Computed values

At the r²SCAN level, a missing oxygen atom with 2 added hydrogen atoms near the interface of SiO2 with the polar faces of GaN (0.7 Å deep in a-SiO2 on Ga-face GaN (0001), interface 1) (remark: one site in one model; one charge is only metastable; the passivant doesn't stay bonded at the defect; the same calculation in HSE06 missed its lab check) shows a trap energy ET − EV for the +4/+2 transition, with respect to the GaN valence band of -0.04 eV and a trap energy ET − EV for the +3/+2 transition, with respect to the GaN valence band of -1.34 eV.
According to TASK, oxygen vacancy (V_O) in the vicinity of the HfO2/GaN(0001) interface (a-HfO2/GaN(000-1) N-face, interface 2, 2.1 Å into the a-HfO2, site bonded to 3 Hf) (remark: one site in one model; a lower structure may be missing; the same calculation in HSE06 missed its lab check) has a trap energy ET − EV for the +2/+1 transition, with respect to the GaN valence band of 2.13 eV.
At the r²SCAN level, the H interstitial at Si3N4/polar GaN interfaces (1.0 Å from interface 1 into the amorphous Si3N4 layer, Ga-polar GaN(0001) in contact with a-Si3N4, +1 charge state bonded to 1 N, -1 charge state bonded to 1 Si) (remark: one site in one model; one charge is only metastable; the defect moves or rebonds away from this site; the same calculation in HSE06 missed its lab check) shows a trap energy ET − EV for the +1/0 transition, with respect to the GaN valence band of 3.71 eV.